DFT results

According to r²SCAN+rVV10, Al(iBu)3 adsorbed on bare Cu(111) (adsorbed without dissociation, 0.67/nm²) has an E_def(surface) of 0.03 eV, an E(adsorbate in adsorbed geometry) − E(relaxed free adsorbate) of 0.91 eV, an interaction energy between the distorted adsorbate and distorted surface of -2.76 eV and a nonlocal dispersion component of E_ads of -1.11 eV. According to r²SCAN+rVV10, N2H4 adsorbed on α-quartz SiO2(0001) with 9.7 geminal silanols per nm² (coverage 0.70 per nm², intact) has an E_def(surface) of 0.36 eV, an E(adsorbate in adsorbed geometry) − E(relaxed free adsorbate) of 0.03 eV, an interaction energy between the distorted adsorbate and distorted surface of -1.12 eV, a nonlocal dispersion component of E_ads of -0.15 eV, a ZPE change on adsorption of 0.08 eV and an ω_max of the adsorbate (harmonic) of 3549 cm-1. At the r²SCAN+rVV10 level, Mo(C6H6)2 on W(110) bearing a (2×1) half layer of O at threefold sites (adsorbed without dissociation, 0.88/nm²) shows an E_def(surface) of 0.03 eV, an E(adsorbate in adsorbed geometry) − E(relaxed free adsorbate) of 0.01 eV, an interaction energy between the distorted adsorbate and distorted surface of -1.30 eV and a nonlocal dispersion component of E_ads of -0.63 eV. At the r²SCAN+rVV10 level, BuNH2 adsorbed on bare θ-TaN(0001), ending in Ta (adsorbed without dissociation, 1.12/nm²) (remark: the surface is metastable, as it has a lower form) shows an E_def(surface) of 0.13 eV, an E(adsorbate in adsorbed geometry) − E(relaxed free adsorbate) of 0.08 eV, an interaction energy between the distorted adsorbate and distorted surface of -1.98 eV and a nonlocal dispersion component of E_ads of -0.49 eV. According to r²SCAN+rVV10, Si2Cl6/H/Si0.5Ge0.5(100)-(2×1) with 1 ML H, i.e. one H per surface dimer atom (adsorbed without dissociation, 0.82/nm²) (remark: one random arrangement of the alloy) has an E_def(surface) of 0.01 eV, an E(adsorbate in adsorbed geometry) − E(relaxed free adsorbate) of 0.09 eV, an interaction energy between the distorted adsorbate and distorted surface of -0.58 eV and a nonlocal dispersion component of E_ads of -0.45 eV. At the r²SCAN+rVV10 level, ethanethiol (EtSH) on the bare (100) facet of TiN (adsorbed without dissociation, 0.86/nm²) shows an E_def(surface) of 0.06 eV, an E(adsorbate in adsorbed geometry) − E(relaxed free adsorbate) of 0.03 eV, an interaction energy between the distorted adsorbate and distorted surface of -0.94 eV and a nonlocal dispersion component of E_ads of -0.33 eV. At the r²SCAN+rVV10 level, COS adsorbate on a bare α-Al2O3(0001) slab (adsorbed without dissociation, 0.73/nm²) shows an E_def(surface) of 2.36 eV, an E(adsorbate in adsorbed geometry) − E(relaxed free adsorbate) of 2.34 eV, an interaction energy between the distorted adsorbate and distorted surface of -6.20 eV, a nonlocal dispersion component of E_ads of -0.24 eV, a ZPE change on adsorption of 0.08 eV and an ω_max of the adsorbate (harmonic) of 1575 cm-1. At the r²SCAN+rVV10 level, BF3 adsorbed on bare Ta(110) (coverage 0.81 per nm², intact) shows an E_def(surface) of 0.23 eV, an E(adsorbate in adsorbed geometry) − E(relaxed free adsorbate) of 2.02 eV, an interaction energy between the distorted adsorbate and distorted surface of -3.34 eV, a nonlocal dispersion component of E_ads of -0.25 eV, a ZPE change on adsorption of -0.02 eV and an ω_max of the adsorbate (harmonic) of 988 cm-1.